transfer of one hydrogen atom from adsorbed CH3N to the Mo/N-terminated β-Mo2N(001) surface to leave adsorbed CH2N; harmonic transition-state theory on optB88-vdW//rev-vdW-DF2 (remark: the same calculation in rev-vdW-DF2 missed its lab check on barriers); log₁₀ of the forward rate constant k_f (s⁻¹) at 200 °C 7.5; log₁₀ of the forward rate constant k_f (s⁻¹) at 300 °C 8.2; log₁₀ of the forward rate constant k_f (s⁻¹) at 400 °C 8.8; log10 of the backward rate constant in site⁻¹ s⁻¹ at 300 °C and unit coverages 7.0
silicon (100)-(2×1) with a single iodine on each dimer atom, etch step (*Si)2(*SiI)SiI + HI(g) → (*Si)2SiI2 + *SiHI (HI breaking the Si-Si dimer bond), 1.18 nm² surface cell; HSE06-D3(BJ)//r2SCAN+rVV10 (remark: not checked against measurements; includes the strain of a crowded layer); adsorption energy before reaction (negative if bound) -0.30 eV; energy change from the separated reactants to the product 1.17 eV
gaseous RuEt⁺, triplet, rearranged, cation of: ethylruthenium; r2SCAN-D4//ωB97X-D3(BJ) (remark: the singlet is spin-contaminated, so the true gap is probably about twice this); E(singlet) − E(triplet) 0.41 eV
elementary step OH* + * → H* + O* on Ir(111) with 5.8 O/nm² pre-adsorbed, surface cell area 1.03 nm²; r2SCAN+rVV10//rev-vdW-DF2 (remark: the same calculation in rev-vdW-DF2 missed its lab check on clean surfaces' barriers; the barrier may be too high, as the path starts above the reactants' lowest state); activation energy (E_a) relative to the adsorbed reactant state 1.49 eV; E_TS − E(separately adsorbed products) 1.41 eV; transition-state energy relative to that on the clean surface, both referenced to the gas phase 0.46 eV
the reaction AlBrCl* → AlBr* + Cl* on Al-terminated Al3Ta(110); rev-vdW-DF2; length of the breaking Al-Cl bond in the transition state 3.11 angstrom; imaginary frequency of the transition state (magnitude, rigid slab) 38 cm^-1; net Bader charge of the adsorbate at the transition state -0.82 e; ZPE(TS) − ZPE(reactant state) -0.01 eV
Ru(chd) adsorbed on Ru(10-15), chd: 1,3-cyclohexadiene; rev-vdW-DF2; shortest bond between an Ru atom of the adsorbate and an Ru atom of the surface 2.51 angstrom; nearest-neighbour C_ads–Ru_surf distance 2.14 angstrom; r_max(C–C), adsorbate-internal bonds 1.54 angstrom; maximum Ru–C bond distance in the adsorbate 2.44 angstrom; adsorbate Ru–H bond length 1.96 angstrom; adsorbate C–H bond length 1.17 angstrom
the gas-phase insertion TaI5 + SiH2 → Ta(SiH2I)I4; collision theory for hard spheres 5 Å across (remark: not checked against measurements; no saddle was found, and the real rate may be far lower; may be far slower at low pressure); log10 k_∞ at 100 °C (upper limit, k_∞ in cm³ molecule⁻¹ s⁻¹) -9.4; log10 k_∞ at 200 °C (upper limit, k_∞ in cm³ molecule⁻¹ s⁻¹) -9.3; log10 k_∞ at 300 °C (upper limit, k_∞ in cm³ molecule⁻¹ s⁻¹) -9.3; log10 k_∞ at 400 °C (upper limit, k_∞ in cm³ molecule⁻¹ s⁻¹) -9.3
Ca2MgPd2 (space group Immm), structure optimized with r2SCAN, axes chosen so that c > b > a; HSE06 + Boltzmann transport with a constant mean free path (remark: not checked against measurements); transverse ordinary magnetoresistance Δρ/ρ_0 (three-axis mean, B × mean free path = 100 T·nm) 1.4 %; transverse ordinary magnetoresistance Δρ/ρ_0 (three-axis mean, B × mean free path = 1000 T·nm) 33 %; relative resistivity change from orbital motion in a longitudinal magnetic field, averaged over three axes at Bℓ = 100 T nm 0.78 %; relative resistivity change from orbital motion in a longitudinal magnetic field, averaged over three axes at Bℓ = 1000 T nm 14 %